DFT results

anticotunnite Mg2Si, oxygen interstitial defect (O(i)) by r2SCAN meta-GGA -> O binding energy (one added atom) 3.86 eV, ΔV on adding one O atom 8.6 Å^3, O-induced change in net cell magnetic moment (one atom added) 0.00 Bohr magnetons